formula  space group  system  theory  remark  result  expt.
ordered Rb1.5Na0.5AuBi  Pm, monoclinic  -  r2SCAN  -  electron band mass 0.27 m0  -
Fe5SiZn2  Cmmm, orthorhombic  -  PBEsol  not the ground state  net magnetization 1.07 Bohr magnetons per atom  -
BaPtSn  P213  -  PBEsol  -  volume per atom 29.6 Å^3/atom  -
Ru3Ti  Pm-3m, cubic  -  MS-PBEl  -  volume per atom 14.0 Å^3/atom  -
beta-tin monosulfide  Cmcm, orthorhombic  +2% biaxial strain in the (010) plane  mBJ  -  hole effective mass (harmonic mean over directions) 0.186 m0  unstrained SnS (orthorhombic, Pnma): hole mass = 0.95 m_e (density-of-states)
Au3Ba2O6Y  P4/mmm, tetragonal  -  r2SCAN  -  volume per atom 17.6 Å^3/atom  -
CoTa  P2_1/m, monoclinic  -  HSE06  -  volume per atom 14.0 Å^3/atom  -
SiV  Fm-3m, cubic  -  HSE06  doubtful: it includes the strain energy of another functional's geometry  energy per atom referenced to the P213 structure 500.2 meV atom⁻¹  -
CuGe2NiY  I-4m2, tetragonal  -  SCAN+rVV10  -  reflectance at 589 nm 43.68 %; RI at 589 nm 2.668; k at 589 nm 2.344; RI at 193 nm 1.683; k at 193 nm 2.346  -
Cd5MgS5Se  P3m1, trigonal  -  HSE06  -  computed E_g 1.92 eV  -
Cs4IrS4  C2/m, monoclinic  -1.5% uniaxial strain along [100]  HSE06  not the ground state  net magnetization 0.33 Bohr magnetons per atom  -
Cl4Li2Mn  I-42m, tetragonal  spins up-up-down  HSE06  -  highest spin magnetic moment among all atomic sites 4.508 Bohr magnetons; ΔE vs. the calculation with initially parallel spins -0.319 meV per Mn atom  -
H6Rb3Tc  Fm-3m, cubic  -  HSEsol  -  computed minimum vertical band gap 0.575 eV  -
In4NAs3  Pmm2  +1.5% biaxial strain in the (001) plane  SevenNet-0 (machine-learned potential)  -  strain energy 1.921 meV atom⁻¹; mean in-plane stress σ_∥ (positive = tensile) 0.768 GPa  -
AgAu2Pb  Cmc21  on the lattice of AgAu2Sn  PBEsol  doubtful  density of states within about 0.2 eV of the Fermi energy 0.369 states/eV per atom  -
Cd5PRu6  Immm, orthorhombic  at 5 GPa  PBEsol+DMFT  -  computed E_g 0.00 eV  -